Calculated properties

Formula	Symmetry	System	Method	Substitution energy [eV]
HfTiO4	Pmma, orthorhombic	Nb-on-Ti substitution, 1-in-4 replacement	r²SCAN	1.47
orthorhombic perovskite ScAlO3	-	Y-on-Sc substitution, 1-in-8 replacement	GGA-PBEsol	-0.08
W2Mo2S5Se3	Cm, monoclinic	In-on-Mo substitution (next to 5 S and 1 Se), 1-in-4 replacement	MACE-MPA-0+D3(BJ) (machine-learned potential)	3.82
halite (NaCl)	-	S-on-Cl substitution, 1-in-16 replacement	GGA-PBE	3.52